Computed values

DFT-r2SCAN run on In2SnTe (I-42d) (remark: without LO-TO splitting) finished: highest zone-center phonon frequency = 195 cm-1
DFT-PBEsol run on ordered Ge0.9Si0.1 (R3m) (remark: without LO-TO splitting) finished: highest zone-center phonon frequency = 387 cm-1
MACE-MPA-0 (machine-learned potential) run on Cs4RbCuO2Se (P4/mmm) (remark: without LO-TO splitting) finished: highest zone-center phonon frequency = 606 cm-1
DFT-PBEsol run on Na4BaSb2 (R-3m) (remark: without LO-TO splitting) finished: highest zone-center phonon frequency = 198 cm-1
PET-OMAD-S (machine-learned potential) run on ZrMoN2 (P-6m2) (remark: without LO-TO splitting) finished: highest zone-center phonon frequency = 592 cm-1
DFT-PBEsol run on Ni2CuAl (I4/mmm), -1% biaxial strain in the (001) plane (remark: without LO-TO splitting) finished: highest zone-center phonon frequency = 337 cm-1
HISS+SOC run on Ba2Ag2SeTeBr2 (P4mm) (remark: without LO-TO splitting) finished: highest zone-center phonon frequency = 156 cm-1
PET-MAD-S 1.6+D3(BJ) (machine-learned potential) run on Rb4HCl3 (Cmmm) (remark: without LO-TO splitting) finished: highest zone-center phonon frequency = 503 cm-1
DFT-r2SCAN run on MgHfZnGa (Pmmm), on the lattice of MgTiZnGa (remark: without LO-TO splitting) finished: highest zone-center phonon frequency = 335 cm-1
DFT-HSE06 run on Fe3Ga (Immm), +2% uniaxial strain along [010], other dimensions held (remark: without LO-TO splitting) finished: highest zone-center phonon frequency = 262 cm-1
rev-vdW-DF2 run on PbCdSe2 (R3m) (remark: without LO-TO splitting) finished: highest zone-center phonon frequency = 179 cm-1
DFT-PBEsol run on Ag4Pt2GaGe (P-6m2) (remark: without LO-TO splitting) finished: highest zone-center phonon frequency = 219 cm-1
DFT-PBEsol run on Ca2Ni3Au (R-3m) (remark: without LO-TO splitting) finished: highest zone-center phonon frequency = 240 cm-1
DFT-PBEsol run on PtNi (R-3m), -1% biaxial strain in the (11-20) plane (remark: without LO-TO splitting) finished: highest zone-center phonon frequency = 272 cm-1
DFT-PBEsol run on BaAg2S2 (I4_1/amd) (remark: without LO-TO splitting) finished: highest zone-center phonon frequency = 343 cm-1
DFT-r2SCAN run on TiIrRhPt (Pmmm), +3% uniaxial strain along [100] (remark: without LO-TO splitting) finished: highest zone-center phonon frequency = 218 cm-1